DFT results

According to RPBE//rev-vdW-DF2, the reaction AlH2(Me-amd)* → AlH(Me-amd)* + H* on Ru(0001) (Me-amd: N,N'-dimethylacetamidinate) has a reaction barrier measured from the adsorbed reactant of 0.05 eV and an ETS − E(gas-phase reactant) of -2.58 eV.